(100) YNbO4 surface in #4, 5.1 Å thick layer by rSCAN (remark: doubtful: it includes the strain energy of another functional's geometry) → surface formation energy 1.1 J m-2
FeSi-type PtAl, Pb(Al), 1 of 16 replaced by revPBE → electronic density of states near the Fermi level (within about 0.4 eV) 0.135 states/eV per atom
wurtzite AlP by PBEsol → ΔE_f -0.6 eV/atom [expt.: AlP (F-43m): formation enthalpy -39.8 kcal/mol (298 K)]
BaSrTiPbO6 in #25 by r2SCAN (remark: doubtful: the cell and its end members may not have kept one structure) → Ba2TiPbO6–Sr2TiPbO6 mixing energy (P4mm endmembers as reference) 3.466 meV atom⁻¹